Simulation summary

Crystal	Symmetry	Case	Functional	Remark	Result
ScSbTe3	Pnma	Eu on Sb's site	r2SCAN+rVV10 with HSE06 band edges	further charges may be stable	(0/-) thermodynamic transition level above the valence band edge 0.20 eV; (0/-) thermodynamic transition level below the conduction band edge 0.95 eV
beta-Ga$_2$O$_3$	C2/m	Zn$_{\mathrm{Ga}}$–Zn$_{\mathrm{Ga}}$ pair	PBE0	the host may rearrange around Zn_Ga–Zn_Ga(+1)	(+/0) thermodynamic transition level above the valence band edge 1.38 eV
stannite-type Ag$_2$ZnSnS$_4$	-	point defect V$_{\mathrm{Ag}}$, at the allowed chemical potentials that minimize its formation energy	r2SCAN with HSE06 band edges	-	formation energy with the Fermi level at midgap 0.53 eV
orthorhombic antiperovskite Ca$_3$SiO	Pnma	point defect La$_{\mathrm{Ca}}$, 4c position, (x, y, z) = (-0.0, 0.25, 0.04), growth chemical potentials minimizing the defect's E$_{form}$	r2SCAN with HSE06 band edges	further charges may be stable	energy of formation for net charge +1 with the electron chemical potential at the VBM 0.14 eV; energy of formation for net charge 0 with the electron chemical potential at the VBM 0.75 eV
tetragonal Sm$_2$BiO$_2$	I4/mmm	(001) slab, Bi-terminated, with Sm beneath	r²SCAN	-	WF 4.97 eV
tetragonal CuGa$_2$AsSe$_2$	I-4m2	point defect Cu$_{\mathrm{Ga}}$	r2SCAN with HSE06 band edges	further charges may be stable	(0/-) thermodynamic transition level above the valence band edge 0.06 eV; (0/-) thermodynamic transition level below the conduction band edge 0.82 eV; (-/2-) thermodynamic transition level above the valence band edge 0.45 eV; (-/2-) thermodynamic transition level below the conduction band edge 0.44 eV
CaGeO3	P-1	N on O's site, site 2i at 0.2 0.98 0.38	r2SCAN with HSE06 band edges	further charges may be stable	zero-phonon line energy E$_{ZPL}$ for capture of an electron by the defect with charge 0 2.87 eV; reorganization energy for electron capture by the q = 0 defect 1.25 eV; average phonon energy ⟨ħω⟩ for electron trapping at a defect of charge 0 59 meV; Huang–Rhys factor (lower bound) for electron capture in the 0 charge state 21.2; classical electron capture barrier for charge state 0 0.52 eV; luminescence band maximum for radiative capture of an electron by the defect with charge 0 1.62 eV
triclinic Nb$_2$S$_9$	P-1	point defect Br$_{\mathrm{S}}$, 2i position, fractional coordinates 0.4, 0.09, 0.21	r2SCAN+rVV10 with HSE06 band edges	-	FWHM at 300 K of the luminescence from electron capture by a centre of charge 0 0.25 eV
tetragonal CuInGeSe$_4$	I-4	point defect V$_{\mathrm{Cu}}$	DD-RSH-CAM	-	(0/-) thermodynamic transition level above the valence band edge 0.07 eV; (0/-) thermodynamic transition level below the conduction band edge 2.12 eV
rhombohedral Rb$_2$Cd(SeO$_3$)$_2$	R-3m	point defect V$_{\mathrm{Cd}}$	r2SCAN with HSE06 band edges	further charges may be stable	unpaired electron number in the q = +3 state 1; unpaired electron number in the q = +2 state 0.00; unpaired electron number in the q = -1 state 1; unpaired electron number in the q = -2 state 0.00
zinc-blende BeS	F-43m	Li on Be's site, in the growth that favours it most	r2SCAN with HSE06 band edges	further charges may be stable	energy of formation for net charge +1 with the electron chemical potential at the VBM 2.08 eV; energy of formation for net charge 0 with the electron chemical potential at the VBM 1.49 eV; energy of formation for net charge -1 with the electron chemical potential at the VBM 2.43 eV
(11-23)-oriented rhombohedral neodymium ferroborate surface	No. 155	O-terminated, with 2 O, O and Nd beneath, from the bulk band edges	r2SCAN+U	4f levels left out	E$_{vac}$ − E$_{VBM}$ 6.95 eV
orthorhombic SnGeTe$_2$	Pnma	(001) slab, Sn-terminated, with Te beneath, from the bulk band edges	HSE06	-	E$_{vac}$ − E$_{VBM}$ 4.56 eV
Ba2InO3F	P4/nmm	S on F's site, in the growth that favours it most	r2SCAN with HSE06 band edges	further charges may be stable	formation energy with the Fermi level at midgap 0.83 eV
monoclinic HfO$_2$	-	Ca$_{\mathrm{Hf}}$–Mg$_{\mathrm{Hf}}$ pair	HSE06	the host may rearrange around Ca_Hf–Mg_Hf(0)	metastable (0/-) thermodynamic transition level above the valence band edge 1.42 eV; metastable (0/-) thermodynamic transition level below the conduction band edge 4.27 eV
tetragonal CaIr$_2$Ge$_2$	I4/mmm	(001) slab, terminated by half a layer of Ca, with Ge beneath	r²SCAN	-	surface energy γ 1.03 J/m2
WO3	Pbcm	W vacancy	HSE06	The perfect crystal gains by a distortion that a defect or a carrier set off in the larger supercell, so it is probably unstable at 0 K, and these numbers are for the undistorted form	(2+/+) thermodynamic transition level above the valence band edge 0.62 eV; (2+/+) thermodynamic transition level below the conduction band edge 2.20 eV; (-/2-) thermodynamic transition level above the valence band edge 1.67 eV; (-/2-) thermodynamic transition level below the conduction band edge 1.15 eV; (2-/6-) thermodynamic transition level above the valence band edge 2.18 eV; (2-/6-) thermodynamic transition level below the conduction band edge 0.64 eV
monoclinic LuNbO$_4$	P2/c	(010) slab, terminated by 2 O, with Lu beneath, from the bulk band edges	r²SCAN	-	electron affinity 3.98 eV
Sc$_{0.25}$Mg$_{0.75}$B$_2$	P6/mmm	disordered solid solution	r²SCAN	-	E$_f$ -0.36 eV atom⁻¹
cubic BAs	-	C$_{\mathrm{As}}$–C$_{\mathrm{As}}$ pair	r²SCAN	-	E$_{rel}$ (lowest found at r = 4.78 Å, q = -2, zero at the nearest pair) -0.35 eV
trigonal SbSeF	P3m1	point defect V$_{\mathrm{F}}$, at the allowed chemical potentials that minimize its formation energy	r2SCAN+rVV10 with HSE06 band edges	The perfect crystal gains by a distortion that a defect or a carrier set off in another calculation, so it is probably unstable at 0 K, and these numbers are for the undistorted form	energy of formation for net charge +1 with the electron chemical potential at the VBM -1.11 eV; energy of formation for net charge 0 with the electron chemical potential at the VBM 0.09 eV; energy of formation for net charge -1 with the electron chemical potential at the VBM 1.56 eV
tetragonal GdBi$_2$O$_4$Cl	P4/mmm	paired Bi-on-Gd and Gd-on-Bi antisites, charge: 0	r²SCAN	-	site-exchange energy for two neighboring atoms 1.17 eV
Ga5As3S3	Pmm2	-	r2SCAN with HSE06 band edges	-	p-type pinning energy E$_{pin}$(p) − E$_{VBM}$ 0.23 eV; E$_C$ − E$_F$ at the n-type dopability limit 0.24 eV
3C-SiC	F-43m	interstitial Al	r2SCAN with HSE06 band edges	further charges may be stable	(3+/2+) thermodynamic transition level above the valence band edge 1.69 eV; (3+/2+) thermodynamic transition level below the conduction band edge 0.54 eV